At the PBEsol level, a (100) film of PdNi4 (about 7 Å thick ({211} on the underlying cubic axes), with Fe for the outermost Ni) shows a mean distance to the nearest neighbour of 2.405 Å, a height between the outermost atoms of 6.187 Å and a distance from a replaced site to the nearest atom of the rest of the film of 2.364 Å.
At the PBEsol level, the (100) surface of tetragonal HfNbSn (space group #139) (6.0 Å thick) shows a density of states within about 0.2 eV of the Fermi level of 1.257 states/eV per atom.
At the r2SCAN level, the neutral point defect Asᵢ in monoclinic Ba₂ZnNAs (space group #11) (30-atom host supercell) shows a largest shift of a host atom of 1.609 Å.
At the r²SCAN+rVV10 level, the point defect P_S (next to 1 Li) in monoclinic K₂Li₂ThS₄ (space group #12) (1/16 substitution) shows a calculated widest gap near the Fermi level of 1.648 eV and a calculated gap between filled and empty levels of 0.522 eV.
According to PBEsol+DMFT, the neutral point defect V_Ge in tetragonal CaCoNiGe₂ (space group #119) (25-atom host supercell) has a largest lasting moment of a d shell in the paramagnet of 0.883 μB and a largest instantaneous moment of a d shell of 1.580 μB.
Measurements on BiSb (R-3m) find a density of 8.392 g/cm³ (284.15 K, specific gravity of Bi-Sb alloy). At the r2SCAN level, rhombohedral bismuth antimonide (space group #160) shows a density of 8.003 g/cm³, a mean distance to the nearest neighbour of 3.001 Å, a mean distance from Bi to its 6 nearest neighbours of 3.276 Å and a mean distance from Sb to its 6 nearest neighbours of 3.276 Å.
According to HSE06, the point defect Sb_Te in tetragonal Ga₂S₂Te (space group #109) (1/8 substitution) has a calculated widest gap near the Fermi level of 1.716 eV, a calculated gap between filled and empty levels of 1.716 eV, a net spin moment of the cell of 1 μB and a largest spin moment on one atom of 0.382 μB.
According to HSE06, the point defect Ge_As in tetragonal aluminum arsenide (space group #136) (1/16 substitution) (remark: doubtful: it includes the strain energy of another functional's geometry) has a substitution energy of 2.42 eV.
At the HSE06 level, the (100) surface of tetragonal FePdNi (space group #107) (6.5 Å thick) shows a calculated band gap of 0.00 eV.
According to r2SCAN, monoclinic Cd₂Zn₄STeSe₄ (space group #8) has a volume of 25.1 Å³ per atom.
According to r2SCAN, the (100) surface of monoclinic HgGeSe (space group #11) (3.9 Å thick) (remark: doubtful: this method may have relaxed the cell to another structure than the given one) has an electron affinity of 3.79 eV.
At the HSE06 level, the neutral point defect Y_Ag (6-fold site) in cubic YAg₅ (space group #216) (supercell of 24 atoms, under silver-rich conditions) (remark: doubtful: it includes the strain energy of another functional's geometry) shows a formation energy of 1.49 eV.
At the HSE06 level, the (001) surface of tetragonal Na3SbS4 (space group P-421c) (10.8 Å film) shows a calculated smallest direct gap of 3.263 eV.
At the LDA level, the point defect Ta_Zr (site 2 of 4) in trigonal Zr₄S₇Se (space group #156) (1/12 substitution) (remark: doubtful) shows a net spin moment of the cell of 0.000 μB and a largest spin moment on one atom of 0.000 μB.
At the r²SCAN+SOC level, the (110) surface of tetragonal Mo₈Ru (space group #139) (6.6 Å thick) (remark: doubtful: it includes the strain energy of another functional's geometry) shows a surface energy of 3.16 J/m².
According to HSE06, the (100) surface of orthorhombic gallium oxide (space group #60) (11.0 Å thick) has an ionization potential of 7.51 eV.
At the MACE-MPA-0 (machine-learned potential) level, the (100) surface of Y5SiSe4 (space group I4/m) (13.6 Å film) shows a surface energy of 0.86 J/m².
At the PBEsol level, the neutral point defect Sn_Cu (site 3 of 3) in orthorhombic NiAu₄Cu₃Sn₄ (space group #47) (24 atoms per supercell, pure elements as reference) (remark: doubtful) shows a formation energy of 1.07 eV.
According to HSE06, the (110) surface of tetragonal Nb₄VIr₅ (space group #123) (4.0 Å thick) (remark: doubtful) has a density of states within about 0.2 eV of the Fermi level of 0.779 states/eV per atom.
According to PBEsol, the point defect Br_I (next to 6 Ca) in hexagonal SrCaNI (space group #187) (1/8 substitution) has a substitution energy of -0.65 eV.
According to HLE17, the (110) surface of cubic MnRhPtAl (space group #216) (8.6 Å thick) has a work function of 5.17 eV.
According to r2SCAN, rhombohedral InMn₂GaO₆ (space group #146) has a largest spin moment on one atom of 4.123 μB.
According to r2SCAN, an atomically thin sheet of CdClI has an electron affinity of 3.35 eV.
At the HSE06 level, V substituting for Ti in TiNbSi2As2 (space group P4mm) (1 in 4) shows a density of states within about 0.4 eV of the Fermi level of 0.225 states/eV per atom.
According to HSE06+D3(BJ), the point defect As_S (site 4 of 6) in trigonal ZrSn₃S₆Se₂ (space group #156) (1/18 substitution) has a calculated widest gap near the Fermi level of 0.667 eV, a calculated gap between filled and empty levels of 0.667 eV, a net spin moment of the cell of 1 μB and a largest spin moment on one atom of 0.381 μB.
At the r2SCAN level, Zn substituting for Ni (next to 2 Co, 2 Mn, 6 Ni and 2 Pd) in MnCoPd3Ni3 (space group P4mm) (1 in 12) shows a lattice constant a of 3.748 Å, a lattice constant c of 7.339 Å, a mean distance from the doped site to its 12 nearest neighbours of 2.602 Å and a change in volume per atom of 0.670 %.
At the rVV10 level, trigonal cobalt(II) fluorosulfate (space group #147) shows a bulk modulus of 24 GPa.
At the r2SCAN level, Br substituting for Se in Pd3Se (space group Cmcm) (1 in 8) shows a lattice constant a of 7.764 Å, a lattice constant b of 5.592 Å, a lattice constant c of 6.158 Å, a mean distance from the doped site to its 6 nearest neighbours of 2.534 Å and a change in volume per atom of 0.265 %.
According to r2SCAN, the neutral point defect Hᵢ in tetragonal Ag₂PO₄ (space group #139) (28 atoms per supercell, pure elements as reference) has a formation energy of -1.60 eV.
At the PBEsol level, the neutral point defect Cu_Al (site 5 of 5) in trigonal Ag₂Cu₅Al₅ (space group #156) (48 atoms per supercell, pure elements as reference) (remark: doubtful) shows a formation energy of -0.50 eV.
At the r2SCAN level, the point defect Sb_As in trigonal BaZrAs₂O₈ (space group #147) (1/6 substitution) shows a calculated widest gap near the Fermi level of 4.087 eV and a calculated gap between filled and empty levels of 4.087 eV.
At the PBEsol level, the (11-20) surface of hexagonal Hf₂CSb (space group #194) (5.1 Å thick) shows a density of states within about 0.2 eV of the Fermi level of 0.574 states/eV per atom.